Calculated properties

Task: estimate the DFT-HSE06 result for technetium incorporated on the gallium sublattice in GaN (gallium nitride) (net spin 1 μB at charge +1 and 0 μB at charge 0) (remark: from an extrapolated curve; such barriers missed their lab check, and real ones can be far lower).
Answer: classical hole capture barrier at charge 0 from the configuration coordinate diagram 1.72 eV

Q: What does r2SCAN with HSE06 band edges + a polaron self-interaction correction give for magnesium incorporated on the gallium sublattice in corundum-type Ga₂O₃ (remark: a charge may not be stable; such peaks were too low in GaN; this method missed its lab check on levels)?
A: The peak emission energy Eem for electron capture at charge 0 (if radiative) is 2.43 eV.

Q: What does RPBE//rev-vdW-DF2 give for the bond-breaking step that turns adsorbed SiCl₂N(CH₃)₂ into adsorbed SiClN(CH₃)₂ plus chlorine adatom on Co/Si-terminated CoSi(100)?
A: The forward activation barrier from the adsorbed reactant is 0.71 eV.

Q: What does LAK ΔSCF on r2SCAN geometries give for a Ga atom (with a share of the trapped electrons; neighbours O at 1.89, 1.89 and 1.91 Å; nearest metal Zn at 2.40 Å; 2.42 Å from the defect) at an O vacancy holding one H (charge -1; as H on metal; the missing O was bonded to 2 Ga and 2 Zn; nearest metals Zn at 2.0 Å, Ga at 2.0 Å, Zn at 2.0 Å, Ga at 2.4 Å and Zn at 3.3 Å) in amorphous InGaZnO4 (remark: not checked against measurements; a learned potential made the glass; metals trap two of the electrons, and in HSE06 such forms are almost never as stable as charge +1; without the cell's charged background, about 0.2 eV higher per unit of positive charge)?
A: The EB(Ga 2p) − ⟨EB(Ga 2p, defect-free film)⟩ is -0.63 eV.

Q: What does harmonic transition-state theory on optB88-vdW//rev-vdW-DF2 give for the decomposition of adsorbed SiHN(C(CH₃)(NCH(CH₃)₂))(CH(CH₃)₂) to adsorbed N,N'-diisopropylacetamidinate and adsorbed SiH on the Ni termination of δ-Ni₂Si(100) (indexed with b < a < c) (iPr-amd: N,N'-diisopropylacetamidinate) (remark: the same calculation in rev-vdW-DF2 missed its lab check on barriers)?
A: The log10 of the forward rate coefficient in s⁻¹ at 200 °C is 5.0, the log10 of the forward rate coefficient in s⁻¹ at 300 °C is 6.4, the log10 of the forward rate coefficient in s⁻¹ at 400 °C is 7.4 and the log10 kb (s⁻¹ per site, unit coverages) at 300 °C is 5.7.

Task: estimate the r2SCAN+rVV10//rev-vdW-DF2 result for atomic I adsorbed on Ni/Si-terminated NiSi(111) precovered with 1.9 (Cp) per nm² (1.54 nm² cell) (remark: the same calculation in rev-vdW-DF2 missed its lab check on clean surfaces; the clean surface's cell may differ in width).
Answer: change in adsorption energy relative to the clean surface (positive = weaker binding) -0.17 eV

Q: What does r2SCAN+rVV10//rev-vdW-DF2 give for SiClCH₃(ads) on Mo₅Si₃(110) with Si termination (remark: the same calculation in rev-vdW-DF2 missed its lab check)?
A: The E_f (vs. CH₄(g), SiH₄(g), HCl(g), H₂(g)) is -1.68 eV.

Task: estimate the ωB97M-V//ωB97X-D3(BJ) result for the gas-phase dissociative ionization e⁻ + PhNHMe → Ph⁺ + NHMe + 2 e⁻ (parent molecule: N-methylaniline).
Answer: minimum energy thermochemically required for the reaction at 0 K 12.38 eV

Q: What does PBEsol on rescaled r2SCAN geometries give for the fluorine interstitial in Mo (Im3̄m) (most stable site, F next to 4 Mo, F taken from HF with release of H2) (remark: not checked against measurements)?
A: The solution energy E_sol excluding zero-point energy is 4.48 eV and the ΔE_sol (with r2SCAN ZPE correction) is 4.45 eV.

Task: estimate the r2SCAN+rVV10 result for the reaction Al(HCOO)2* + F* → Al vacancy + AlF(HCOO)2(g) at a top Al atom (originally bonded to 2 O and 2 F) on am-Al₂O₃ with 7.2 F per nm² of surface (1.11 nm² cell) (remark: not checked against measurements; a state may be metastable; one patch of a glass that a learned potential made; the surface is metastable, as it has a lower form).
Answer: desorption energy (E_des) of the etch product 3.27 eV

Q: What does RPBE//r2SCAN+rVV10 give for the reaction Hf* + 4 F* + 4 SiCl4(g) → Hf vacancy + HfCl4(g) + 4 SiFCl3(g) at a top Hf atom (originally bonded to 6 F) on amorphous HfOF₂ (a-HfOF₂) (1.39 nm² cell) (remark: r2SCAN+rVV10 missed its lab check on which materials etch; one site of one small amorphous model)?
A: The overall reaction energy, normalised to the number of atoms removed is -0.18 eV.

Q: What does DFT-r2SCAN give for polar orthorhombic (Pca21) HfO2 with Ca on 6.25% of the cation sites and compensating vacancies on 3.12% of the O sites ((111) film at -2% biaxial strain, one quasi-random Hf30Ca2O62 cell, single domain, axis 1 the long one and 3 along the polarization as counted from fluorite) (remark: not checked against measurements)?
A: The d33,eff of a clamped film along the film normal is -4.31 pm/V.

Task: estimate the PBEsol Born charges result for the cell's unreacted Si-H bonds (5, held in place) around the step Si-H* + Si(nPr)Cl3 → Si-Si(nPr)Cl2* + HCl on Si(100)-(2×1)-H phase with all dimers doubly occupied as H–Si–Si–H (1.2 nm² cell) (remark: not checked against measurements; rough, from few k-points).
Answer: total IR absorption intensity of these bonds' stretches in the step's initial state (E-field along the surface normal) 68 km/mol

Q: What does DFT-HSE06 give for interstitial H in a stack of monoclinic HfO2(010) between Mo(110) electrodes (1.2 Å from the electrode's outer plane at interface 1, 9.4×10¹³ per cm²) (remark: one site in one model)?
A: The Bader electron transfer from the defect to the electrode is -0.39 and the net Bader charge of the H atom is -0.54 e.

Task: estimate the transition-state theory on rev-vdW-DF2//r2SCAN+rVV10 result for tris(dimethylamino)silane adsorbed on bare (0001) face of ruthenium (1.01 nm² cell) (remark: this method missed its lab check on desorption).
Answer: kB T² d ln k_des/dT for molecular desorption at 250 °C 1.56 eV, log10 of the molecular desorption rate constant in s⁻¹ at 150 °C 3.0, log10 of the molecular desorption rate constant in s⁻¹ at 250 °C 6.6, log10 of the molecular desorption rate constant in s⁻¹ at 350 °C 9.0 and log10 of the molecular desorption rate constant in s⁻¹ at 450 °C 10.7

Q: What does HSE06-D3(BJ)//r2SCAN+rVV10 give for MoO2Cl2 adsorbed on a full inhibitor layer of butylphosphonic acid (bound by BuPO3H2 + OH* → PC4H10O3* + H2O; 4.7 per nm²), less one molecule per cell, on amorphous Ta₂O₅ with 4.7×10¹⁴ OH/cm² (1.27 nm² cell) (remark: not checked against measurements; one patch of a glass that a learned potential made; the reference layer relaxed to a lower form; the slab has a lower form)?
A: The energy of molecular adsorption, with negative values meaning bound is -1.30 eV.

Q: What does RPBE give for the (213̄4)-twin boundary in A3-structured Zr (remark: not checked against measurements; may depend on the cell's size; the boundary is a wide layer)?
A: The work of separation, W_sep is 2.64 J/m².

Q: What does RPBE//rev-vdW-DF2 give for the reaction Al(N(CH3)2)I* → Al(N(CH3)2)* + I* on Al-terminated γ-TiAl(110) (remark: this method puts whole depositions too far uphill)?
A: The energy change of the surface reaction, each species adsorbed on its own is 0.73 eV.

Q: What does harmonic transition-state theory on RPBE//rev-vdW-DF2 give for the reaction Nb(CH2)* → Nb* + CH2* on Si-terminated NbSi2(10-12) (remark: the surface itself rearranges)?
A: The log10 kb (s⁻¹ per site, unit coverages) at 300 °C is 7.1.

Q: What does HSE06 (partly with r2SCAN force constants) + T-matrix and Boltzmann transport give for cobalt incorporated on the gallium sublattice in GaAs (gallium arsenide) (charge -1, 3 unpaired electrons, no free-carrier scattering) (remark: the same calculation in r2SCAN missed its lab check on dopants that give free carriers; the defect's scattering is probably a little low; leaves out scattering by the defect's spin or reorientation; the change in the bonds probably reaches beyond the atoms calculated)?
A: The 300 K lattice thermal conductivity at a defect density of 1E17 cm-3 is 46.2 W/mK, the κ_lat(300 K) at a defect concentration of 1×10¹⁸ cm⁻³ is 46.1 W/mK, the 300 K lattice thermal conductivity at a defect density of 1E19 cm-3 is 45.5 W/mK, the lattice thermal conductivity at 300 K for a defect concentration of 1 × 10²⁰ cm⁻³ is 40.5 W/mK and the lattice thermal conductivity at 300 K for a defect concentration of 1 × 10²¹ cm⁻³ is 24.0 W/mK.

Task: estimate the r2SCAN-D4//ωB97X-D3(BJ) result for the gas-phase dissociative electron attachment e⁻ + SiH3(hmds) → SiH3⁻ + hmds (hmds: bis(trimethylsilyl)amido) (remark: not checked against measurements).
Answer: minimum energy thermochemically required for the reaction at 0 K 2.94 eV

Task: estimate the rev-vdW-DF2 result for Ge adsorbed on free-standing single-layer 2H-WSe₂ (remark: not checked against measurements).
Answer: formation energy when neutral (from diamond-structure Ge) 2.74 eV

Task: estimate the rev-vdW-DF2//r2SCAN+rVV10 result for the reaction MoO2Cl2 → MoO2Cl* + Cl* at a full inhibitor layer of trimethoxy(phenyl)silane (bound by SiPh(OMe)3 → SiC8H11O2* + CH3O*; 1.1 per nm²), less one molecule per cell, on clean TiN(100) surface (1.78 nm² cell) (remark: not checked against measurements).
Answer: saddle-point energy relative to the isolated reactants -3.74 eV, activation barrier from the adsorbed state 0.66 eV, inhibitor-induced shift in transition-state energy (inhibited minus uninhibited surface, each at its best site) -0.48 eV and ΔE_rxn (separated reactants → adsorbed products) -4.07 eV

Task: estimate the rev-vdW-DF2 result for the band of the C-C stretch of CH3 bonded to C (mixed with the wag of CH2 bonded to C and Si; one mode per cell) at the reacting site after the step O-H* + Si(nPr)(OMe)3 → O-Si(nPr)(OMe)2* + MeOH on a-SiO₂ surface at a coverage of 4.1 OH/nm² (1.5 nm² cell) (remark: not checked against measurements; one small patch, and a learned potential made the glass; the product may have lower forms).
Answer: infrared band strength per cell for out-of-plane polarisation 0.2 km/mol

Q: What does r2SCAN ΔSCF on r2SCAN+rVV10 geometries give for a Hf atom (in C6H23HfN6Ti; bonded to 3 N, and to 4 N of the surface) of the adsorbed product of the step Hf-N-H* + Ti(NMe2)4 → Hf-N-Ti(NMe2)3* + HNMe2 (earlier: HfCl4 binds at N-H and loses Cl as HCl, then NH3 replaces the grafted group's Cl with NH2, releasing HCl (three times)) on β-Si₃N₄(0001) slab terminated by 6.0 NH₂ and 6.0 NH per square nanometer of surface (coverage 0.67 per nm²) (remark: its lab check passed, but had no case like this; its calibration, in a metal, may not carry over; the product may have lower forms; less sure for a transition metal in a compound)?
A: The Hf 4f7/2 XPS binding energy referred to the vacuum level of the surface before adsorption and calibrated to a single measured peak is 19.09 eV.

Task: estimate the transition-state theory on r2SCAN+rVV10 result for the reaction O-[C3H9Si]* + HfCpCl3 → O-Hf(C5H5)Cl2* + [C3H9Si]Cl (HfCpCl3 = trichloro(cyclopentadienyl)hafnium) at a full inhibitor layer of (dimethylamino)trimethylsilane (bound by SiMe3(NMe2) + H* → SiC3H9* + C2H7N; 2.5 per nm²) on amorphous HfO2 with 6.7 OH per nm² (1.19 nm² cell, gas at 10 Pa) (remark: not checked against measurements; from a constrained structure, not a true saddle; one patch of a glass that a learned potential made; the products lie above the transition state; with estimated vibrations).
Answer: log10 of net reaction events per site per second at 150 °C, disregarding competing reactions -1.5, log10 of net reaction events per site per second at 250 °C, disregarding competing reactions -1.6 and log10 of net reaction events per site per second at 350 °C, disregarding competing reactions -1.6

Task: estimate the LAK on r2SCAN geometries result for an In atom (bonded to 6 O at 2.08 to 2.25 Å) in amorphous 2:1:2 indium-gallium-zinc oxide (defect-free, quenched sample 2) (remark: such values missed their lab check, which had only other elements; a learned potential made the glass; the sign means little, as η is near 1).
Answer: ¹¹⁵In nuclear quadrupole coupling constant (C_Q) 176 MHz

Task: estimate the ωB97M-V//ωB97X-D3(BJ) result for the gas-phase reaction e + SiHClI → SiHI + Cl⁺ + 2e (remark: not checked against measurements).
Answer: minimum energy thermochemically required for the reaction at 0 K 16.22 eV

Q: What does transition-state theory on r2SCAN+rVV10 give for the etch step *Nb + *Br → NbBr(g) (the Nb is an adatom, and takes Br from the terrace) on Nb(110) with 0.8 Br per nm² on its terrace (1.23 nm² cell) (remark: not checked against measurements; the products lie above the transition state; the saddle may be that of another motion)?
A: The log10 of the barrier-crossing rate constant in s⁻¹ at 25 °C is 5.0, the log10 of the barrier-crossing rate constant in s⁻¹ at 250 °C is 8.2 and the log10 of the barrier-crossing rate constant in s⁻¹ at 600 °C is 9.9.

Task: estimate the HSE06 (partly with r2SCAN force constants) + T-matrix and Boltzmann transport result for arsenic incorporated on the gallium sublattice in GaP (gallium phosphide) (charge +2, no free-carrier scattering, 1e20 defects/cm³) (remark: the same calculation in r2SCAN missed its lab check on dopants that give free carriers; the defect's scattering is probably a little low).
Answer: lattice contribution to the thermal conductivity at 200 K 134 W/mK, lattice contribution to the thermal conductivity at 400 K 64.0 W/mK and lattice contribution to the thermal conductivity at 600 K 41.0 W/mK

Task: estimate the rev-vdW-DF2 result for SiCl₂SiCl₃ on Si-terminated TiSi(210) (b < c < a setting).
Answer: net adsorbate charge (Bader partitioning of the electron density) -0.85 e, change in work function due to adsorption of one adsorbate per 0.97 nm² 0.28 eV and harmonic ν_max of the adsorbate 553 cm⁻¹

Task: estimate the RPBE//PBE0-D3(BJ) result for the gas-phase reaction CH3N(CH3)CH2CHNCH3 → CH3N(CH3)CH2CHN + CH3 (remark: not checked against measurements).
Answer: ΔH_rxn at 298 K 270.3 kJ mol⁻¹